Simulation summary

Mg2NiO3 [Immm]
functional: MACE-MPA-0 (machine-learned potential)
VRH shear modulus G: 101.7 GPa
isotropic Young's modulus in the Voigt–Reuss–Hill (VRH) scheme: 250.9 GPa
ν_VRH: 0.234
longitudinal sound speed in the polycrystalline material: 8.088 km/s
v_t (polycrystal): 4.768 km/s
Θ_D (elastic): 739.9 K

lead cadmium selenide Pb₅CdSe₆ [C2/m, monoclinic]
functional: DFT-r2SCAN
V/N: 28 Å^3/atom

Pd3Zn [Pm-3m], -1.5% biaxial strain in the (001) plane
functional: DFT-HSE06
density of states within about 0.2 eV of the Fermi energy: 0.751 states/eV per atom
⟨v_F⟩: 4.493 10⁵ m/s
E_strained − E_unstrained: -1.328 meV per atom
average in-plane stress (tensile positive): 0.063 GPa

GeSiC [P3m1, trigonal], -3% [0001] uniaxial strain
functional: DFT-HSE06
density of states within about 0.2 eV of the Fermi energy: 0.132 states/eV per atom
uniaxial stress σ (positive in tension): -9.822 GPa